DFT results

## trigonal BaYCu$_2$Ge$_2$ [P$\bar{3}$m1], neutral vacancy on the Y sublattice ($\mathrm{V_{Y}}$), 24-atom cell, from the pure elements
MACE-MPA-0 (machine-learned potential) results
E$_f$: 3.45 eV

## monoclinic Ga$_7$AlN$_5$As$_3$ [Cm], neutral Ga-on-As antisite ($\mathrm{Ga_{As}}$) (site 1 of 3), 32-atom cell, from the pure elements
MACE-MPA-0 (machine-learned potential) results
E$_f$: 0.82 eV

## BeY3CrS7 [P63], neutral S interstitial, 24-atom cell, from the pure elements
r2SCAN results
remark: not the ground state
E$_f$: 1.53 eV

## Ti3VN4 [Cmmm], neutral V vacancy, 32-atom cell, from the pure elements
HSE06 results
remark: doubtful: it includes the strain energy of another functional's geometry
E$_f$: 1.59 eV